Computed values

a free-standing (112) film of 7 cation layers cut from tetragonal (P42/nmc) HfO2 (indexed on a 3.6 × 3.6 × 5.2 Å cell, bare) was studied in r2SCAN on r2SCAN+rVV10 geometries (remark: not checked against measurements), where its energy of the crystal that it was cut from relative to the bulk monoclinic (P21/c) phase equals 147.5 meV per cation.
a freestanding (100)-oriented tetragonal ZrO<sub>2</sub> (P42/nmc) thin film with a thickness of 8 cation layers (indexing cell 3.6 Å × 3.6 Å × 5.2 Å, NH<sub>3</sub> uptake of 1 per 37 Å² per side) was studied in r2SCAN+rVV10 (remark: not checked against measurements), where its energy of the crystal that it was cut from relative to the bulk monoclinic (P21/c) phase equals 60.9 meV per cation.
Within r2SCAN on r2SCAN+rVV10 geometries, an unsupported (111) nanosheet comprising 5 cationic layers of orthorhombic Pca21-Hf<sub>0.5</sub>Zr<sub>0.5</sub>O<sub>2</sub> (adsorbed OH⁻/H⁺ pairs at 2 per 45 Å² (anion on the positive face, cation on the negative), alternately stacked Hf and Zr planes, polar direction parallel to c) (remark: not checked against measurements) is found to have an energy of the crystal that it was cut from relative to the bulk monoclinic (P21/c) phase of 54.6 meV per cation.